trigonal chromium cobalt selenide CrCoSe2 [P-31m, No. 162] / BLYP / density of states within about 0.4 eV of the Fermi level 0.716 states/eV per atom / spin polarisation near the Fermi level 6.00 % / largest spin moment on one atom 3.274 μB
K3AuSe2 [R-3c] / PBEsol / static permittivity 7.1
BeHg2ZnTe4 [R3m], +2.4% biaxial strain in the (10-10) plane / evGW0@r2SCAN / calculated band gap 0.53 eV
NbRhCo4 [F-43m] / LDA (remark: doubtful: it includes the strain energy of another functional's geometry) / energy of formation -0.17 eV per atom
Cl [P21/c], at 1.5 GPa / HSE12s / calculated smallest direct gap 3.817 eV
monoclinic Al3AsBP3 [Pm, No. 6] / r2SCAN / lowest optical phonon at the zone centre (negative if imaginary) 90.60 cm⁻¹
tetragonal Hf-Ir-Cu compound HfIr2Cu [P4/mmm, No. 123] / rev-vdW-DF2 / lowest optical phonon at the zone centre (negative if imaginary) 111.6 cm⁻¹
tetragonal barium lithium nitride BaLiN [I4mm, No. 107] / SevenNet-l3i5 (machine-learned potential) / volume 20.3 Å³ per atom